Relaxed structures from a DFT study of Ir on Al's site in Ga7AlAs8 (F-43m)

They can include metastable forms and reference structures, such as a clean host or a free molecule. Learned potentials proposed many of the starting structures, and made any amorphous part.

A periodic cell (Al3As32Ga28Ir), relaxed in r2SCAN:
64
Lattice="0 11.3396 0 -11.3396 0 0 0 0 11.3396" pbc="T T T"
Ga -8.507 2.829 0.014
As -7.08 1.426 1.434
As -1.414 1.422 1.414
As -9.909 4.256 1.436
As -4.251 4.256 1.421
As -7.08 7.087 1.421
As -1.393 7.099 1.393
As -9.914 9.923 1.414
As -4.237 9.942 1.394
Ga -8.502 -0.001 2.84
Ga -2.825 0.003 2.825
Ga -11.337 2.834 2.839
Ga -2.804 5.682 2.801
Ga -11.333 8.511 2.825
Ga -5.651 8.529 2.803
Ga -5.659 2.871 2.875
Ga -8.464 5.679 2.875
As -9.921 1.415 4.25
As -4.201 7.13 4.189
As -7.078 9.91 4.25
As -1.397 9.939 4.238
As -4.254 1.408 4.252
As -1.424 4.257 4.251
As -9.928 7.083 4.251
As -7.042 4.294 4.407
Ir -5.584 5.753 5.589
Ga -2.812 8.523 5.647
Al -11.332 0.003 5.654
Ga -8.513 2.823 5.688
Ga -2.88 2.872 5.659
Ga 0 5.662 5.674
Ga -8.462 8.455 5.657
Ga -5.674 11.336 5.673
As -4.413 4.29 7.05
As -7.096 1.4 7.097
As -1.436 1.427 7.078
As -9.935 4.24 7.097
As -7.047 6.922 7.051
As -1.425 7.086 7.078
As -9.908 9.899 7.077
As -4.251 9.91 7.077
Ga -5.687 2.819 8.518
Ga -0.013 2.828 8.505
Ga -8.518 5.649 8.519
Ga -2.877 5.679 8.466
Ga -11.337 8.498 8.501
Ga -5.657 8.457 8.465
Ga -8.508 11.323 8.506
Ga -2.839 11.338 8.501
As -9.925 1.411 9.924
As -4.249 1.412 9.923
As -7.098 4.238 9.936
As -1.435 4.256 9.907
As -9.925 7.088 9.923
As -4.252 7.083 9.929
As -7.08 9.9 9.907
As -1.414 9.922 9.913
Al -5.655 0.002 11.332
Ga -2.838 2.834 11.336
Al -11.333 5.681 11.332
Ga -5.675 5.662 11.338
Ga -8.503 8.499 11.335
Ga -2.825 8.511 11.333
Ga -11.338 11.338 11.338

A periodic cell (Al3As32Ga28Ir, atomic moments summing to 1.3 μB), relaxed in r2SCAN:
64
Lattice="0 11.3396 0 -11.3396 0 0 0 0 11.3396" pbc="T T T"
Al -0.002 5.681 0.002
Al -5.655 11.333 0.002
As -7.078 1.431 1.42
As -1.41 1.418 1.414
As -9.905 4.256 1.42
As -4.246 4.256 1.415
As -7.08 7.09 1.415
As -1.42 7.089 1.408
As -9.919 9.927 1.413
As -4.248 9.916 1.41
Ga -8.499 0.009 2.828
Ga -11.328 2.838 2.829
Ga -2.834 5.679 2.839
Ga -5.657 8.502 2.84
Ga -0.004 8.508 2.819
Ga -2.828 11.333 2.82
Ga -5.643 2.853 2.86
Ga -8.482 5.69 2.858
As -9.917 1.419 4.247
As -1.41 4.252 4.244
As -9.93 7.099 4.249
As -7.085 9.926 4.244
As -1.416 9.92 4.239
As -4.236 1.407 4.252
As -7.046 4.29 4.331
As -4.29 7.045 4.277
Ga -5.67 0 5.664
Ga -8.504 2.832 5.682
Ga -2.8 2.815 5.661
Ga -11.335 5.667 5.664
Ir -5.664 5.67 5.711
Ga -8.52 8.532 5.658
Ga -2.837 8.5 5.655
Al 0.001 11.335 5.652
As -4.276 4.218 7.029
As -7.119 7.056 7.028
As -7.085 1.41 7.089
As -1.399 1.401 7.092
As -9.928 4.25 7.089
As -1.413 7.09 7.075
As -9.932 9.934 7.09
As -4.247 9.923 7.077
Ga -8.506 0.002 8.504
Ga -2.832 0 8.506
Ga -11.335 2.83 8.505
Ga -5.662 2.826 8.5
Ga -8.513 5.673 8.5
Ga -2.842 5.671 8.469
Ga -11.336 8.505 8.505
Ga -5.666 8.491 8.467
As -9.916 1.419 9.93
As -4.25 1.408 9.928
As -1.42 4.249 9.913
As -7.08 4.257 9.907
As -9.928 7.087 9.928
As -4.257 7.078 9.901
As -7.086 9.915 9.911
As -1.418 9.918 9.92
Ga -11.337 -0.001 11.335
Ga -8.491 2.844 11.333
Ga -2.832 2.831 11.335
Ga -5.669 5.668 11.334
Ga -8.504 8.505 11.335
Ga -2.836 8.501 11.329

A periodic cell (Al3As32Ga28Ir, charge +2), relaxed in r2SCAN:
64
Lattice="0 11.3396 0 -11.3396 0 0 0 0 11.3396" pbc="T T T"
Al -0.006 5.686 0.005
Ga -2.824 8.512 0.008
Al -5.65 11.329 0.005
As -7.089 1.424 1.413
As -1.415 1.411 1.414
As -9.913 4.245 1.413
As -4.247 4.251 1.397
As -7.086 7.089 1.399
As -1.433 7.087 1.433
As -9.925 9.921 1.414
As -4.248 9.903 1.433
Ga -8.508 0.009 2.82
Ga -11.328 2.828 2.82
Ga -5.615 2.823 2.811
Ga -2.832 5.622 2.832
Ga -8.514 5.719 2.811
Ga -5.712 8.504 2.833
Ga -0.009 8.511 2.824
Ga -2.824 11.327 2.825
As -9.915 1.421 4.247
As -4.248 1.402 4.248
As -1.396 4.25 4.246
As -9.935 7.087 4.247
As -7.087 9.939 4.245
As -1.435 9.901 4.25
As -7.051 4.284 4.26
As -4.325 7.009 4.326
Ga -2.813 2.825 5.614
Ga -8.512 8.522 5.613
Al -0.006 11.33 5.649
Ga -5.668 0.003 5.668
Ga -8.511 2.825 5.693
Ir -5.7 5.635 5.694
Ga -11.333 5.668 5.668
Ga -2.834 8.504 5.715
As -4.264 4.29 7.046
As -7.046 7.071 7.046
As -7.082 1.412 7.081
As -1.414 1.425 7.087
As -9.924 4.253 7.081
As -1.398 7.09 7.086
As -9.912 9.921 7.087
As -4.247 9.939 7.087
Ga -8.504 0.005 8.503
Ga -2.82 0.011 8.508
Ga -11.331 2.833 8.504
Ga -5.695 2.826 8.51
Ga -8.51 5.641 8.51
Ga -2.812 5.721 8.511
Ga -11.326 8.515 8.508
Ga -5.614 8.522 8.512
As -9.924 1.412 9.921
As -4.248 1.421 9.915
As -1.416 4.247 9.911
As -7.082 4.254 9.924
As -9.914 7.088 9.915
As -4.247 7.087 9.934
As -7.089 9.92 9.91
As -1.415 9.921 9.923
Ga -11.336 -0.001 11.335
Ga -8.505 2.831 11.328
Ga -2.821 2.828 11.328
Ga -5.669 5.669 11.333
Ga -8.507 8.515 11.328

A periodic cell (Al3As32Ga28Ir, charge -2, atomic moments summing to 1.4 μB), relaxed in r2SCAN:
64
Lattice="0 11.3396 0 -11.3396 0 0 0 0 11.3396" pbc="T T T"
Ga -2.84 2.837 0
Ga -8.499 8.497 0
As -7.083 1.412 1.413
As -1.419 1.418 1.415
As -9.923 4.254 1.414
As -4.256 4.251 1.431
As -7.085 7.082 1.432
As -1.396 7.091 1.397
As -9.918 9.917 1.416
As -4.245 9.941 1.396
Ga -2.834 0.002 2.834
Ga -0.002 2.834 2.837
Ga -2.83 5.706 2.83
Ga -11.334 8.502 2.834
Ga -5.629 8.507 2.83
Ga -8.502 11.335 2.838
Ga -5.707 2.862 2.873
Ga -8.471 5.627 2.874
As -9.935 1.402 4.244
As -4.221 7.115 4.218
As -1.397 9.939 4.244
As -4.253 1.419 4.253
As -1.432 4.249 4.255
As -9.916 7.081 4.251
As -7.087 9.905 4.254
As -7.039 4.294 4.351
Ga -8.494 2.842 5.631
Ir -5.598 5.737 5.599
Ga -2.832 8.506 5.626
Al -11.335 0 5.658
Ga -2.875 2.863 5.707
Ga 0 5.665 5.672
Ga -8.47 8.458 5.706
Ga -5.672 11.336 5.672
As -4.354 4.293 7.041
As -7.042 6.98 7.042
As -7.087 1.427 7.088
As -1.412 1.413 7.082
As -9.909 4.249 7.086
As -1.434 7.082 7.085
As -9.921 9.921 7.081
As -4.255 9.904 7.086
Ga -5.632 2.841 8.495
Ga 0.001 2.841 8.497
Ga -2.876 5.628 8.47
Ga -8.496 5.703 8.496
Ga -5.706 8.457 8.47
Ga -0.002 8.498 8.499
Ga -8.497 11.337 8.497
Ga -2.839 11.335 8.5
As -9.92 1.417 9.917
As -4.244 1.401 9.934
As -7.089 4.247 9.91
As -1.415 4.255 9.921
As -9.936 7.093 9.934
As -4.25 7.083 9.916
As -7.081 9.92 9.919
As -1.417 9.92 9.918
Ga -11.336 0 11.337
Al -5.659 0 11.334
Ga -8.499 2.837 11.338
Al -11.336 5.677 11.334
Ga -5.672 5.665 11.337
Ga -2.833 8.503 11.335

A periodic cell (Al3As32Ga28Ir, charge -1, atomic moments summing to 0.7 μB), relaxed in r2SCAN:
64
Lattice="0 11.3396 0 -11.3396 0 0 0 0 11.3396" pbc="T T T"
Ga -8.494 2.842 0.005
Ga -2.842 2.836 0.002
Ga -8.5 8.494 0.002
Ga 0.001 11.338 0
As -7.072 1.433 1.431
As -1.414 1.423 1.416
As -9.904 4.263 1.431
As -4.251 4.259 1.433
As -7.077 7.085 1.432
As -1.4 7.092 1.391
As -9.912 9.924 1.415
As -4.243 9.935 1.392
Ga -8.497 0.004 2.837
Ga -11.332 2.838 2.836
Ga -2.816 5.7 2.828
Ga -5.635 8.518 2.829
Ga 0.001 8.508 2.821
Ga -2.83 11.338 2.822
Ga -5.666 2.878 2.898
Ga -8.462 5.671 2.896
As -9.925 1.41 4.247
As -1.423 4.25 4.249
As -4.213 7.122 4.217
As -7.086 9.912 4.249
As -1.397 9.938 4.236
As -4.241 1.406 4.254
As -9.934 7.095 4.253
As -7.05 4.293 4.411
Ir -5.6 5.739 5.603
Ga -2.816 8.519 5.64
Al -11.334 0.001 5.656
Ga -8.514 2.822 5.681
Ga -2.838 2.835 5.683
Ga 0 5.661 5.67
Ga -8.502 8.497 5.681
Ga -5.675 11.337 5.669
As -4.356 4.245 7
As -7.095 6.976 6.999
As -7.091 1.406 7.1
As -1.409 1.403 7.09
As -9.931 4.242 7.099
As -1.426 7.083 7.078
As -9.932 9.926 7.089
As -4.254 9.909 7.078
Ga -2.884 5.645 8.443
Ga -5.687 8.447 8.442
Ga -5.65 2.832 8.495
Ga -0.007 2.83 8.511
Ga -8.507 5.681 8.495
Ga -0.001 8.496 8.505
Ga -8.504 11.328 8.51
Ga -2.841 11.334 8.504
As -9.918 1.416 9.932
As -4.249 1.408 9.93
As -7.087 4.248 9.912
As -1.434 4.257 9.912
As -9.927 7.087 9.93
As -4.258 7.075 9.905
As -7.078 9.9 9.91
As -1.417 9.919 9.916
Al -5.657 0.001 11.334
Al -11.334 5.678 11.333
Ga -5.673 5.664 11.338
Ga -2.835 8.501 11.325

A periodic cell (Al3As32Ga28Ir, charge -1, atomic moments summing to 2 μB), relaxed in r2SCAN:
64
Lattice="0 11.3396 0 -11.3396 0 0 0 0 11.3396" pbc="T T T"
Al -0.003 5.678 0.001
Al -5.657 11.332 0.002
As -7.084 1.412 1.404
As -1.417 1.412 1.414
As -9.924 4.251 1.405
As -4.247 4.251 1.415
As -7.085 7.089 1.415
As -1.414 7.088 1.415
As -9.923 9.919 1.414
As -4.247 9.921 1.414
Ga -8.504 0.002 2.828
Ga -11.335 2.832 2.828
Ga -5.679 2.843 2.835
Ga -8.494 5.657 2.835
Ga -2.844 5.686 2.844
Ga -11.337 8.502 2.833
Ga -5.649 8.491 2.844
Ga -2.835 11.338 2.834
As -9.93 1.406 4.248
As -1.415 4.249 4.246
As -7.086 9.921 4.245
As -1.416 9.92 4.246
As -4.252 1.421 4.25
As -7.065 4.271 4.265
As -4.285 7.049 4.285
As -9.915 7.085 4.25
Ga -8.494 2.841 5.642
Ga -2.845 8.49 5.648
Ga -2.836 2.843 5.678
Ga -11.337 5.668 5.668
Ir -5.679 5.657 5.676
Ga -8.494 8.5 5.678
Ga -5.668 11.338 5.667
Al -0.004 11.332 5.657
As -7.082 1.426 7.082
As -1.405 1.413 7.084
As -9.91 4.253 7.082
As -4.267 4.272 7.064
As -7.065 7.068 7.064
As -1.416 7.089 7.087
As -9.923 9.931 7.084
As -4.246 9.92 7.086
Ga -8.496 0.005 8.497
Ga -2.829 0.001 8.502
Ga -11.331 2.84 8.496
Ga -5.642 2.84 8.494
Ga -8.495 5.692 8.495
Ga -2.836 5.657 8.494
Ga -11.334 8.507 8.502
Ga -5.679 8.5 8.493
As -9.916 1.42 9.915
As -4.247 1.406 9.929
As -7.083 4.252 9.909
As -1.406 4.251 9.923
As -9.93 7.089 9.928
As -4.251 7.085 9.915
As -7.085 9.93 9.923
As -1.415 9.921 9.924
Ga -11.333 0.003 11.333
Ga -8.498 2.839 11.331
Ga -2.831 2.834 11.334
Ga -5.668 5.668 11.335
Ga -8.502 8.505 11.333
Ga -2.834 8.501 11.338

A periodic cell (Al3As32Ga28Ir, charge +1, atomic moments summing to 0.7 μB), relaxed in r2SCAN:
64
Lattice="0 11.3396 0 -11.3396 0 0 0 0 11.3396" pbc="T T T"
Ga -8.506 2.83 -0.001
Al -0.001 5.687 0
Al -5.65 11.334 0
As -7.087 1.422 1.42
As -1.413 1.416 1.412
As -9.914 4.248 1.42
As -4.246 4.258 1.41
As -7.078 7.09 1.411
As -1.413 7.098 1.413
As -9.92 9.923 1.412
As -4.238 9.922 1.413
Ga -8.505 0.003 2.829
Ga -2.825 -0.001 2.825
Ga -11.334 2.831 2.83
Ga -5.633 2.841 2.834
Ga -8.494 5.701 2.833
Ga -2.822 5.668 2.821
Ga -11.336 8.511 2.825
Ga -5.668 8.514 2.822
As -9.921 1.414 4.247
As -1.411 4.258 4.244
As -7.078 9.926 4.244
As -1.415 9.921 4.238
As -4.252 1.407 4.251
As -7.061 4.274 4.321
As -9.928 7.083 4.251
As -4.274 7.061 4.272
Ga -2.834 2.842 5.633
Ga -8.494 8.502 5.633
Al -0.001 11.333 5.649
Ga -5.673 0 5.671
Ga -8.515 2.82 5.688
Ga -11.336 5.663 5.672
Ir -5.665 5.671 5.662
Ga -2.824 8.514 5.667
As -7.089 1.409 7.089
As -1.421 1.422 7.086
As -9.927 4.246 7.089
As -4.323 4.275 7.06
As -7.06 7.013 7.06
As -1.412 7.09 7.077
As -9.914 9.914 7.087
As -4.246 9.925 7.077
Ga -2.83 0.003 8.504
Ga -5.689 2.82 8.515
Ga 0 2.832 8.504
Ga -8.515 5.647 8.516
Ga -2.834 5.702 8.493
Ga -11.334 8.506 8.504
Ga -5.632 8.502 8.494
Ga -8.504 11.336 8.504
As -9.922 1.414 9.92
As -4.248 1.415 9.92
As -7.09 4.246 9.927
As -1.422 4.248 9.913
As -9.921 7.089 9.92
As -4.251 7.083 9.928
As -7.087 9.913 9.912
As -1.413 9.924 9.919
Ga -11.335 0.002 11.334
Ga -2.83 2.831 11.334
Ga -5.673 5.664 11.336
Ga -8.505 8.506 11.334
Ga -2.825 8.511 11.336

A periodic cell (Al7As64Ga56Ir, charge +2), relaxed in r2SCAN:
128
Lattice="-11.3396 0 11.3396 0 11.3396 11.3396 -11.3396 11.3396 0" pbc="T T T"
Ga -2.836 2.839 0.001
Ga -5.664 5.674 0.018
Ga -8.497 8.502 0.009
As -1.415 1.414 1.415
As -4.248 4.25 1.42
As -7.085 7.087 1.423
As -9.922 9.922 1.418
Ga -2.84 0.002 2.84
Ga -5.67 2.843 2.84
Ga -8.495 5.666 2.841
Ga -2.837 5.673 2.838
Ga -11.332 8.5 2.842
Ga -5.664 8.501 2.839
Ga -8.499 11.333 2.839
As -4.249 1.422 4.25
As -1.419 4.25 4.249
As -12.756 9.922 4.25
As -9.907 12.771 4.245
As -7.079 4.257 4.258
As -9.914 7.088 4.251
As -4.249 7.088 4.251
As -7.085 9.918 4.251
Ga -5.668 0.019 5.668
Ga -8.495 2.843 5.667
Ga -2.84 2.843 5.671
Ga -11.317 5.673 5.671
Al -5.668 5.679 5.667
Ga -0.017 5.674 5.666
Ga -14.157 8.514 5.716
Ga -8.497 8.501 5.672
Ga -2.837 8.501 5.666
Al -11.335 11.35 5.686
Ga -5.666 11.321 5.668
Ga -8.507 14.166 5.721
As -7.087 1.421 7.088
As -9.918 4.25 7.089
As -4.258 4.259 7.078
As -12.738 7.087 7.09
As -7.085 7.086 7.086
As -1.421 7.088 7.087
As -15.595 9.936 7.085
As -9.921 9.919 7.078
As -4.25 9.918 7.087
As -7.088 12.732 7.09
As -12.764 12.761 7.082
As -9.944 15.593 7.085
Ga -8.499 0.005 8.499
Ga -11.337 2.841 8.501
Ga -5.665 2.844 8.496
Ga -14.169 5.706 8.508
Ga -8.498 5.672 8.499
Ga -2.84 5.666 8.496
Ga -16.968 8.515 8.521
Ga -11.322 8.514 8.519
Ga -5.671 8.501 8.498
Ga -0.007 8.502 8.498
Ga -14.165 11.35 8.513
Ga -8.515 11.319 8.519
Ga -2.839 11.335 8.5
Ga -11.354 14.163 8.514
Ga -5.717 14.168 8.506
Ga -8.52 16.957 8.521
As -9.924 1.416 9.924
As -12.766 4.249 9.912
As -7.088 4.25 9.919
As -15.587 7.09 9.937
As -9.916 7.078 9.919
As -4.25 7.088 9.915
As -18.431 9.923 9.922
As -12.753 9.927 9.92
As -7.077 9.917 9.924
As -1.418 9.923 9.923
As -15.596 12.762 9.913
As -9.919 12.761 9.92
As -4.245 12.773 9.906
As -12.76 15.599 9.919
As -7.084 15.593 9.943
As -9.916 18.437 9.917
Ga -8.501 2.841 11.337
Al -11.339 5.675 11.338
Ga -5.671 5.674 11.319
Ga -8.516 8.514 11.326
Ga -2.842 8.501 11.334
Al -16.993 11.349 11.341
Ga -11.335 11.343 11.337
Al -5.681 11.351 11.334
Ga -14.163 14.162 11.323
Al -11.338 16.99 11.337
Ga -11.339 22.676 11.34
Ga -14.157 8.517 11.352
Ga -8.511 14.162 11.355
As -7.088 7.087 12.743
As -15.593 15.593 12.736
As -9.913 4.249 12.765
As -12.758 7.079 12.759
As -15.599 9.919 12.754
As -9.92 9.927 12.754
As -4.251 9.922 12.757
As -18.433 12.769 12.768
As -12.753 12.76 12.754
As -7.08 12.759 12.764
As -9.917 15.6 12.759
As -12.759 18.435 12.76
Ga -11.341 2.84 14.176
Ga -8.509 5.704 14.17
Ga -11.351 8.516 14.158
Ga -5.708 8.514 14.161
Ga -14.155 11.319 14.156
Ga -8.511 11.349 14.166
Ga -16.959 14.164 14.169
Ga -11.319 14.161 14.163
Ga -14.154 16.954 14.157
As -9.937 7.09 15.587
As -12.754 9.918 15.599
As -7.083 9.935 15.595
As -15.584 12.733 15.585
As -9.911 12.761 15.597
As -12.733 15.591 15.592
As -15.615 18.386 15.622
As -18.365 15.642 15.654
Ga -8.52 8.516 16.969
Al -11.342 11.35 16.993
Ga -14.167 14.165 16.957
Ir -17.012 17.05 17.006
As -9.922 9.924 18.431
As -12.769 12.77 18.433
As -15.654 15.648 18.358
As -18.4 18.388 18.399

A periodic cell (Al7As64Ga56Ir, charge -1, atomic moments summing to 0.7 μB), relaxed in r2SCAN:
128
Lattice="-11.3396 0 11.3396 0 11.3396 11.3396 -11.3396 11.3396 0" pbc="T T T"
Ga -11.337 11.339 0.004
As -1.41 1.415 1.426
As -4.249 4.256 1.411
As -7.089 7.084 1.413
As -9.929 9.91 1.419
Ga -5.669 2.842 2.83
Ga -14.169 11.336 2.834
Ga -8.509 11.336 2.831
As -4.248 1.425 4.248
As -4.245 7.087 4.249
As -7.085 4.259 4.255
As -1.402 4.258 4.25
As -9.934 7.081 4.254
As -12.767 9.915 4.263
As -7.088 9.916 4.252
As -9.903 12.764 4.254
Ga -8.512 2.842 5.669
Ga -2.827 2.844 5.666
Al -5.668 5.679 5.667
Ga -8.512 8.501 5.669
Al -11.338 11.349 5.661
As -7.093 1.423 7.088
As -9.936 4.254 7.086
As -4.253 4.26 7.081
As -12.793 7.081 7.085
As -7.09 7.085 7.088
As -1.405 7.084 7.084
As -15.592 9.944 7.091
As -9.934 9.922 7.079
As -4.249 9.916 7.086
As -12.745 12.77 7.084
As -7.08 12.76 7.084
As -9.888 15.599 7.067
Ga -11.344 2.831 8.516
Ga -5.671 2.843 8.504
Ga -8.512 5.668 8.505
Ga -11.359 8.496 8.488
Ga -5.669 8.504 8.507
Ga -19.847 11.337 8.508
Ga -8.502 11.337 8.492
Ga -2.822 11.321 8.514
Ga -14.171 11.357 8.501
Ga -5.638 14.124 8.536
Ga -11.318 14.194 8.491
Ga -14.168 17.01 8.502
As -9.919 1.414 9.925
As -7.09 4.255 9.927
As -15.592 7.091 9.908
As -9.933 7.089 9.914
As -4.25 7.085 9.923
As -18.424 9.925 9.925
As -12.761 9.926 9.916
As -7.085 9.927 9.921
As -1.402 9.905 9.93
As -15.592 12.767 9.925
As -9.919 12.761 9.913
As -12.747 15.595 9.921
As -7.069 15.588 9.903
As -9.889 18.411 9.895
As -12.73 4.247 9.952
As -4.228 12.719 9.953
Ga -14.161 2.831 11.342
Al -11.329 5.665 11.347
Ga -14.18 8.501 11.333
Ga -8.509 8.503 11.328
Al -17.012 11.348 11.338
Ga -11.34 11.345 11.334
Al -5.668 11.338 11.347
Ga -19.849 14.174 11.347
Ga -14.176 14.187 11.344
Ga -8.502 14.192 11.325
Al -11.339 17.017 11.337
Ga -14.172 19.842 11.346
Ga -5.676 5.679 11.351
As -9.924 4.254 12.75
As -4.244 9.935 12.742
As -7.089 12.771 12.744
As -12.75 7.091 12.751
As -7.101 7.096 12.755
As -15.596 9.925 12.751
As -9.924 9.929 12.751
As -18.43 12.753 12.76
As -12.762 12.759 12.756
As -15.608 15.588 12.765
As -9.932 15.597 12.752
As -12.786 18.409 12.785
Ga -14.164 5.671 14.168
Ga -17.008 8.503 14.17
Ga -11.331 8.501 14.178
Ga -5.687 8.541 14.152
Ga -14.179 11.337 14.178
Ga -8.517 11.37 14.164
Ga -22.662 14.176 14.17
Ga -17.042 14.194 14.202
Ga -11.363 14.195 14.18
Ga -19.819 16.977 14.181
Ga -14.265 17.022 14.242
Ga -8.51 17.008 14.174
Ga -11.357 19.842 14.179
As -9.895 7.094 15.58
As -12.748 9.926 15.593
As -7.104 9.955 15.572
As -15.596 12.761 15.593
As -9.938 12.774 15.589
As -12.796 15.591 15.609
As -18.347 15.705 15.628
As -15.772 18.437 15.646
Ga -14.164 8.504 17.007
Ga -17.007 11.339 17.008
Al -11.329 11.338 17.013
Ga -5.674 11.348 17.003
Ga -19.782 14.212 16.973
Ga -22.65 17.021 16.998
Ga -11.367 17.011 17.013
Ga -14.236 19.823 16.997
Ga -19.82 19.855 17.009
Ga -14.18 14.146 17.05
Ir -16.893 16.936 17.096
As -18.309 18.427 18.289
As -9.921 9.924 18.426
As -12.739 12.729 18.441
As -15.557 15.536 18.507
Ga -19.757 17.028 19.767
Ga -22.663 19.842 19.843
Ga -17.018 19.843 19.819
Ga -14.17 16.973 19.867
Ga -17.004 17.014 22.665
Ga -19.845 19.845 22.672

A periodic cell (Al7As64Ga56Ir, charge +1, atomic moments summing to 0.7 μB), relaxed in r2SCAN:
128
Lattice="-11.3396 0 11.3396 0 11.3396 11.3396 -11.3396 11.3396 0" pbc="T T T"
Ga -5.666 5.673 0.012
As -1.415 1.408 1.422
As -4.248 4.249 1.417
As -7.087 7.089 1.419
As -9.924 9.927 1.414
Ga -5.67 2.839 2.837
Ga -8.5 5.668 2.837
Ga -2.835 5.671 2.836
Ga -11.335 8.507 2.838
Ga -5.667 8.505 2.837
As -4.25 1.418 4.249
As -1.416 4.251 4.249
As -9.918 7.089 4.25
As -9.908 12.771 4.246
As -7.081 4.258 4.255
As -4.25 7.088 4.25
As -12.763 9.913 4.256
As -7.086 9.924 4.251
Ga -5.669 0.006 5.666
Ga -8.499 2.841 5.667
Ga -2.838 2.84 5.669
Ga -11.329 5.675 5.672
Al -5.669 5.678 5.667
Ga -0.008 5.675 5.665
Ga -14.184 8.487 5.699
Ga -8.5 8.505 5.67
Ga -2.837 8.505 5.668
Al -11.338 11.349 5.68
Ga -5.669 11.335 5.67
As -7.085 1.418 7.085
As -9.92 4.252 7.086
As -4.256 4.258 7.08
As -12.747 7.083 7.096
As -7.086 7.087 7.086
As -1.418 7.089 7.087
As -15.592 9.932 7.088
As -9.917 9.928 7.078
As -4.25 9.924 7.088
As -12.762 12.761 7.084
As -7.074 12.77 7.083
As -9.938 15.594 7.087
Ga -11.335 2.838 8.505
Ga -5.665 2.84 8.498
Ga -14.132 5.683 8.547
Ga -8.502 5.672 8.501
Ga -2.837 5.668 8.5
Ga -16.977 8.486 8.497
Ga -11.329 8.517 8.506
Ga -5.671 8.506 8.501
Ga -14.164 11.343 8.511
Ga -8.504 11.343 8.501
Ga -11.348 14.164 8.512
Ga -5.672 14.184 8.511
Ga -8.497 16.97 8.501
As -9.911 1.412 9.915
As -12.735 4.243 9.942
As -7.086 4.253 9.919
As -15.581 7.083 9.933
As -9.922 7.087 9.915
As -4.25 7.09 9.918
As -18.42 9.911 9.912
As -12.756 9.92 9.926
As -7.079 9.933 9.915
As -1.41 9.921 9.923
As -15.592 12.759 9.914
As -9.919 12.757 9.921
As -4.241 12.761 9.919
As -12.755 15.597 9.919
As -7.08 15.59 9.936
As -9.909 18.435 9.911
Ga -11.335 0.005 11.334
Ga -14.168 2.835 11.343
Ga -8.502 2.841 11.336
Al -11.336 5.678 11.339
Ga -5.673 5.677 11.329
Ga -19.837 8.508 11.342
Ga -8.513 8.521 11.318
Ga -2.839 8.508 11.336
Al -17 11.348 11.337
Ga -11.341 11.342 11.339
Al -5.674 11.346 11.339
Ga -14.162 14.163 11.326
Ga -8.511 14.168 11.349
Al -11.338 16.997 11.336
Ga -14.172 8.515 11.353
As -9.933 4.249 12.741
As -7.101 7.094 12.734
As -15.589 15.591 12.733
As -12.759 7.085 12.756
As -15.6 9.931 12.76
As -9.927 9.923 12.754
As -4.259 9.915 12.761
As -18.429 12.771 12.766
As -12.759 12.756 12.761
As -7.083 12.759 12.759
As -9.922 15.598 12.757
As -12.764 18.433 12.764
Ga -8.539 5.695 14.133
Ga -11.338 2.84 14.17
Ga -11.355 8.516 14.169
Ga -5.7 8.495 14.169
Ga -19.84 11.341 14.174
Ga -14.178 11.342 14.178
Ga -8.513 11.348 14.165
Ga -16.988 14.199 14.177
Ga -11.332 14.169 14.168
Ga -14.179 16.972 14.174
Ga -14.179 22.672 14.176
As -9.936 7.089 15.578
As -12.762 9.93 15.6
As -7.09 9.932 15.585
As -15.599 12.774 15.602
As -9.918 12.763 15.594
As -12.746 15.594 15.597
As -18.422 15.701 15.588
As -15.659 18.375 15.63
Ga -8.498 8.49 16.975
Al -11.337 11.347 17.001
Ga -19.835 14.198 17.03
Ga -14.175 14.191 17.003
Ir -17 16.969 17.008
As -9.911 9.913 18.416
As -12.76 12.764 18.432
As -15.588 15.675 18.438
As -18.375 18.37 18.359
Ga -11.337 8.507 19.835
Ga -14.171 11.338 19.843
Ga -19.835 22.672 19.834
